Computed values

revPBE run on (010)-oriented Sn3Ge3SeS2Te3 surface (Cm), slab thickness = 12.4 Å finished: ionisation energy = 4.49 eV
DFT-r2SCAN run on (010)-oriented TaVO5 surface (P21/m), slab thickness = 9.3 Å finished: E_vac − E_CBM = 5.21 eV
DFT-PBE run on SnGe3SeTe3 (P1), neutral Ge vacancy defect (site 3 of 3), biaxially strained by -1% in the (001) plane (ordered-cell indices), supercell of 32 atoms finished: average outward displacement of the defect's nearest neighbors = 0.026 Å, greatest distance moved by any host atom = 0.249 Å
revTPSS run on cristobalite-type BAsO4 (I-4), neutral As vacancy, 30-atom cell finished: total spin moment ms of the cell = 1 μ_B, largest atomic spin magnetic moment = 0.190 μ_B